First-principles data

formula; system; functional; average electron effective mass [m₀]; measured
wurtzite ZnO; ε_biax = +3.6% in the (0001) plane, all other strains zero; PBEsol; 0.12; unstrained ZnO (wurtzite, P63mc): electron mass = 0.28 m_e (isotropic)